Calculated properties

At the DFT (r2SCAN) level, MgNi2As2 (I4/mmm) shows a volume of 15.4 Å3/atom. According to r²SCAN+rVV10, SrZnSi2 (Cmcm) has a volume of 20.2 Å3/atom. According to DFT-PBE, Nb5Pt3 (C2) has a volume of 17.1 Å3/atom. According to r²SCAN+rVV10, BaSr2Ge2N2 (P21/m) has a volume of 23.3 Å3/atom. According to r²SCAN+rVV10, tetragonal CeGeO4 (I41/amd, tetragonal) has a volume of 13.5 Å3/atom. According to DFT (r2SCAN), Zr3Re3Si2P (P-62m) has a volume of 15.8 Å3/atom. According to r²SCAN+rVV10, monoclinic Si2O3F2 (Cc, monoclinic) has a volume of 13.6 Å3/atom. According to DFT (r2SCAN), ScTaC2 (P4/mmm) has a volume of 11.5 Å3/atom. According to r²SCAN+rVV10, hexagonal SrAlSi (P-6m2, hexagonal) has a volume of 24.7 Å3/atom. At the r²SCAN+rVV10 level, monoclinic Tl2La2SnTe5 (Cm, monoclinic) shows a volume of 36.1 Å3/atom. According to r²SCAN+rVV10, trigonal GeCl2 (P-3, trigonal) has a volume of 26.2 Å3/atom. According to DFT (r2SCAN), trigonal Lu2O2S (P-3m1, trigonal) has a volume of 15.4 Å3/atom. At the r²SCAN+D4 level, monoclinic SbCl (P21/m, monoclinic) shows a volume of 32.0 Å3/atom. At the DFT-PBEsol level, tetragonal Ni2PdBe3 (P4/mmm, tetragonal) shows a volume of 9.4 Å3/atom. At the r²SCAN+rVV10 level, trigonal Ga2ZrS4 (P3m1, trigonal) shows a volume of 22.4 Å3/atom. According to DFT (r2SCAN), tetragonal PaSb2 (P4/nmm, tetragonal) has a volume of 27.6 Å3/atom.